DFT results

crystal & space group & case & method & result \\
\hline
gaseous SiCpMe2⁻ & - & singlet, anion of: (cyclopentadienyl)dimethylsilicon & ωB97X-D3(BJ) & shortest Si-C distance (center to ligand) 1.929 Å; longest Si-C distance (center to ligand) 3.730 Å; C-Si-C angle 98 degrees; smallest C-Si-Cp angle 78 degrees; largest C-Si-Cp angle 102 degrees \\
gaseous SiCpH3⁺ & - & doublet, cation of: (cyclopentadienyl)silane & ωB97X-D3(BJ) & shortest Si-C distance (center to ligand) 1.967 Å; longest Si-C distance (center to ligand) 3.633 Å; Si-H distance (center to ligand) 1.476 Å; smallest Cp-Si-H angle 81 degrees; largest Cp-Si-H angle 116 degrees; smallest H-Si-H angle 113 degrees \\
gaseous SiCpF2⁻ & - & singlet, rearranged, anion of: (cyclopentadienyl)difluorosilicon & ωB97X-D3(BJ) & shortest Si-C distance 2.132 Å; shortest Si-F distance 1.680 Å \\
gaseous SiCpCl2⁺ & - & singlet, cation of: dichloro(cyclopentadienyl)silicon & ωB97X-D3(BJ) & shortest Si-C distance (center to ligand) 1.916 Å; longest Si-C distance (center to ligand) 3.070 Å; Si-Cl distance (center to ligand) 1.979 Å; Cl-Si-Cl angle 114 degrees; smallest Cl-Si-Cp angle 100 degrees; largest Cl-Si-Cp angle 145 degrees \\
gaseous SiMe2(vinyl) & - & name: dimethyl(vinyl)silicon & ωB97X-D3(BJ) & shortest Si-C distance (center to ligand) 1.853 Å; longest Si-C distance (center to ligand) 1.877 Å; smallest C-Si-C angle 111 degrees; largest C-Si-C angle 112 degrees \\
cubic SiC & F$\bar{4}$3m & under uniaxial tension along [100], all other stress components relaxed & r2SCAN & shortest Si-C distance (among the unstrained crystal's neighbours, at the highest stress) 2.12 Å; longest Si-C distance (among the unstrained crystal's neighbours, at the highest stress) 2.12 Å \\
gaseous SiMe2I2⁺ & - & doublet, rearranged, cation of: diiododimethylsilane & ωB97X-D3(BJ) & shortest Si-C distance 1.835 Å; shortest Si-I distance 2.465 Å \\
gaseous SiCpF2 & - & name: (cyclopentadienyl)difluorosilicon & ωB97X-D3(BJ) & shortest Si-C distance (center to ligand) 1.895 Å; longest Si-C distance (center to ligand) 3.479 Å; Si-F distance (center to ligand) 1.605 Å; smallest Cp-Si-F angle 120 degrees; largest Cp-Si-F angle 121 degrees; F-Si-F angle 105 degrees \\
gaseous SiEt2Cl2⁺ & - & doublet, cation of: dichlorodiethylsilane & ωB97X-D3(BJ) & shortest Si-C distance (center to ligand) 1.843 Å; longest Si-C distance (center to ligand) 2.145 Å; Si-Cl distance (center to ligand) 1.993 Å; C-Si-C angle 102 degrees; smallest C-Si-Cl angle 102 degrees; largest C-Si-Cl angle 117 degrees \\
gaseous SiMe3(OMe) & - & - & PBE0-D3(BJ) & shortest Si-C distance (centre to ligand) 1.861 Å; longest Si-C distance (centre to ligand) 1.871 Å; Si-O distance (centre to ligand) 1.656 Å; intrinsic atomic orbital charge on the central Si 1.39 e; Bader charge on the central Si 2.96 e \\
gaseous SiMe2Ph⁺ & - & singlet, cation of: dimethyl(phenyl)silicon & ωB97X-D3(BJ) & shortest Si-C distance (center to ligand) 1.793 Å; longest Si-C distance (center to ligand) 1.829 Å; smallest C-Si-C angle 117 degrees; largest C-Si-C angle 122 degrees \\
gaseous SiCpCl3⁻ & - & doublet, anion of: trichloro(cyclopentadienyl)silane & ωB97X-D3(BJ) & shortest Si-C distance (center to ligand) 1.931 Å; longest Si-C distance (center to ligand) 3.755 Å; shortest Si-Cl distance (center to ligand) 2.124 Å; longest Si-Cl distance (center to ligand) 2.306 Å; smallest Cl-Si-Cl angle 98 degrees; largest Cl-Si-Cl angle 155 degrees \\